Calculations on Pd2CdTe [I4/mmm] with r2SCAN yield an atomic volume of 18.5 Å3/atom.
Calculations on LiSn3 [Pm-3m] with r2SCAN yield a density ρ of 6.13 g cm⁻³, an energy above the convex hull of competing phases of 110 meV/atom, a cohesive energy per atom of 2.89 eV/atom and a density of states at the Fermi energy of 0.49 per eV per atom.
Calculations on KAlSe2 [C2/c] (temperature: 300) with Boltzmann equation in PET-MAD, on a structure that the potential relaxed and DFT didn't yield an average lattice thermal conductivity at 300 K from the Boltzmann transport equation with a machine-learned potential of 0.86 W/(m·K), a lattice contribution to the thermal conductivity at 300 K, maximum over all directions (Boltzmann transport, machine-learnt potential) of 1.70 W/(m·K), a lattice thermal conductivity along the least conductive direction at 300 K (BTE, machine-learned potential) of 0.41 W/(m·K), a ratio of maximum to minimum directional lattice thermal conductivity at 300 K from the Boltzmann transport equation with a machine learning interatomic potential of 4.13, a mean phonon thermal conductivity κ_ph at 300 K for isotopically pure material (Boltzmann transport, machine-learned force field) of 0.87 W/(m·K) and a phonon ⟨Γ/ω⟩ at 300 K (MLIP, BTE) of 7.6 %.
With HSE06, we obtain for ScAlNb2N4 [P-3m1] a theoretical E_gap of 0.93 eV.